{"formula": "rhombohedral Al3 Ge1 Pd4", "sg": "R3", "case": "tin substitutional on germanium (SnGe), 1 in 4", "xc": "PBEsol", "lattice constant a [Å]": 6.921, "lattice constant c [Å]": 8.468, "mean distance from the doped site to its 7 nearest neighbours [Å]": 2.687, "change in volume per atom [%]": 1.386}
{"formula": "orthorhombic N2 Nb1 Ta1", "sg": "Pmm2", "case": "oxygen substitutional on nitrogen (ON) (site 2 of 4), 1 in 12", "xc": "PBEsol", "lattice constant a [Å]": 2.930, "lattice constant b [Å]": 8.610, "lattice constant c [Å]": 5.074, "mean distance from the doped site to its 6 nearest neighbours [Å]": 2.243, "change in volume per atom [%]": 0.166}
{"formula": "hexagonal Hf1 N2 W1", "sg": "P-6m2", "xc": "PBEsol", "lattice constant a [Å]": 2.920, "lattice constant c [Å]": 5.835, "density [g/cm³]": 15.05, "mean distance to the nearest neighbour [Å]": 2.191, "shortest distance between two atoms [Å]": 2.151}
{"formula": "ZrTi3O8", "sg": "C222", "xc": "PBE", "lattice constant a [Å]": 5.444, "lattice constant b [Å]": 10.02, "lattice constant c [Å]": 5.451}
{"formula": "AlB2-type TaB₂", "sg": "P6/mmm", "case": "under +0.75% of biaxial strain in the (0001) plane", "xc": "PBE", "lattice constant a [Å]": 3.121, "lattice constant c [Å]": 3.308, "experiment": "unstrained TaB2 (hexagonal, P6/mmm): a = 3.078 Å"}
{"formula": "Pb2TiNbO6", "sg": "P4/mmm", "xc": "PBEsol", "lattice constant a [Å]": 3.982, "lattice constant c [Å]": 7.969}
{"formula": "tetragonal Mo6 Ta1 Ti1", "sg": "P4/mmm", "case": "magnesium substitutional on titanium (MgTi), 1 in 4", "xc": "PBE", "lattice constant a [Å]": 4.496, "lattice constant c [Å]": 6.370, "mean distance from the doped site to its 8 nearest neighbours [Å]": 2.780, "change in volume per atom [%]": 0.294}
{"formula": "AgCd", "sg": "Pm-3m", "xc": "PBEsol", "lattice constant a [Å]": 3.313, "density [g/cm³]": 10.06, "mean distance to the nearest neighbour [Å]": 2.869, "shortest distance between two atoms [Å]": 2.869, "experiment": "a = 3.33 Å (β', B2, phase below 210 °C)"}
{"formula": "monoclinic Mo1 O8 V3", "sg": "Cm", "xc": "PBE", "lattice constant a [Å]": 12.21, "lattice constant b [Å]": 3.797, "lattice constant c [Å]": 6.495, "density [g/cm³]": 4.338, "mean distance to the nearest neighbour [Å]": 1.846, "β of the conventional cell [°]": 106.8}
{"formula": "monoclinic Ge5 Si4 Sn1", "sg": "Cm", "case": "boron substitutional on silicon (BSi) (site 4 of 4), 1 in 12", "xc": "PBEsol", "lattice constant a [Å]": 6.840, "lattice constant b [Å]": 3.950, "lattice constant c [Å]": 16.50, "mean distance from the doped site to its 4 nearest neighbours [Å]": 2.146, "change in volume per atom [%]": -2.913}
{"formula": "orthorhombic Be2 Ca1 Ge2", "sg": "Cmme", "case": "indium substitutional on germanium (InGe) (4-fold site), 1 in 12", "xc": "PBE", "lattice constant a [Å]": 5.710, "lattice constant b [Å]": 5.731, "lattice constant c [Å]": 9.954, "mean distance from the doped site to its 4 nearest neighbours [Å]": 2.525, "change in volume per atom [%]": 1.515}
{"formula": "chalcopyrite MgSiN₂", "xc": "PBEsol", "lattice constant a [Å]": 4.611, "lattice constant c [Å]": 7.995}